Co2Ir (Immm) by r2SCAN -> magnetic moment 1.63 μB/atom
MgPd6Sn (P4/mmm), Sn-119 Moessbauer spectrometry by r2SCAN -> Sn isomer shift relative to CaSnO3 or SnO2 1.64 mm/s, electric quadrupole splitting at the tin nucleus -0.15 mm/s, tin electric field gradient (Vzz) 1.83 ×10²¹ V/m², Sn-site field-gradient asymmetry parameter 0.00
ZrTiTaNb (F-43m) by r2SCAN -> Zr magnetic moment 0.22 μB, Ti magnetic moment 1.14 μB, Ta magnetic moment 0.22 μB, Nb magnetic moment -0.48 μB
BiAuS2 (Pm) by r²SCAN shifted to the HSE06 gap + SOC -> calculated offset of the absorption onset above the band gap 0.26 eV, energy at which direct absorption first reaches 10 per micrometre 1.66 eV, optical absorption coefficient for vertical transitions at a wavelength of 589 nm 24 per μm, η_max of an ideal 0.5 μm thick solar cell (direct transitions only) 22.8 %
Mo9Se11 (P63/m) by r2SCAN -> real part of the dielectric constant at a wavelength of 633 nm 9.5, imaginary dielectric function ε2(633 nm) 9.3
AgSbH2Cl8 (C2/m) by r²SCAN+rVV10 -> volume per atom 23.4 Å³ per atom
Fe4Pt5Ag (P4/mmm) by r2SCAN -> ratio of absorption cross-section to particle volume for a small sphere suspended in water at wavelengths of 400 to 700 nm 13 μm²/μm³, ratio of absorption cross-section to particle volume for a small sphere suspended in water at wavelengths of 700 to 1350 nm 5.2 μm²/μm³
C4H12F3FeN2O4S (P-1) by r²SCAN+rVV10 -> electron effective mass me* along the a direction 23 m0
W3CrB4 (Amm2) by r2SCAN -> volume per atom 10.0 Å³ per atom
ScRh4Si2 (Pnma) by r2SCAN -> scandium electric field gradient (Vzz) 1.98 ×10²¹ V/m², Sc-site field-gradient asymmetry parameter 0.58, absolute value of eQV_zz/h at the scandium nucleus 10.5 MHz, frequency of the uppermost Sc NQR line 2.17 MHz
ScNiIr2B (P4/mmm), Ir-193 Moessbauer spectrometry by r2SCAN -> Ir isomer shift δ (vs. Ir metal) -0.05 mm/s
Ti5Co4Ga (P4/mmm) by r2SCAN -> spectral reflectance R(λ) at 450 nm 53 %, spectral reflectance R(λ) at 550 nm 50 %, spectral reflectance R(λ) at 633 nm 48 %, spectral reflectance R(λ) at 650 nm 49 %